{"formula": "monoclinic HfO2", "sg": "P21/c", "case": "F_O–F_O, lowest-energy configuration for each charge state", "xc": "r²SCAN", "remark": "not checked against measurements", "ΔV_rel (q = -1, E_F = E_V) [Å^3]": -0.8, "relaxation volume in charge state -1 with the Fermi level at the conduction band minimum [Å^3]": -1.7}